Calculated properties

According to r2SCAN, GdGe39SbTe8Se31 in No. 1 has an atomic volume of 26 Å³ per atom. At the the study of a defect (r2SCAN, along one configuration coordinate) level, P_S in Mg2CdZnS4 in No. 31 shows a room-temperature spectral width of the acceptor emission of 0.44 eV and a defect Huang-Rhys factor S of 17.0. At the r2SCAN level, the (100) surface of NaWO3 in Pm-3m shows a surface formation energy of 1.2 J/m2. At the HSE06 level, MnRh2Ga2Al2 in No. 99 shows a calculated band gap of 0.0 eV. At the r2SCAN level, the (331) surface of ScVRu2 in Fm-3m shows a surface formation energy of 2.6 J/m2. According to HSE06, TbEr3Br6 in No. 10 (remark: 4f levels left out) has a calculated band gap of 1.3 eV. According to r2SCAN, Bi16NiPtTi14O56 in No. 5 has a formation energy per atom of -2.2 eV atom⁻¹. According to r2SCAN+rVV10, the (112) face of Ba5Ge3O in No. 130 has a surface formation energy of 0.5 J/m2. According to r2SCAN+U, Ba5Ho8Mn4O21 in No. 87 has a formation energy per atom of -3.3 eV atom⁻¹. According to RPBE, the (310) face of Fe2Pd5Pt2 in No. 12 has a RPBE ΔE_ads(*O) of 0.58 eV. At the r2SCAN level, Zr12Co15Al32 in No. 123 shows a magnetization M of 0.1 μB/atom. According to r2SCAN+rVV10, NbVO5 in No. 85 has a density of 4.16 g/cm³, an energy relative to competing phases of -19 meV/atom and a crystal binding energy relative to isolated atoms of 6.45 eV atom⁻¹.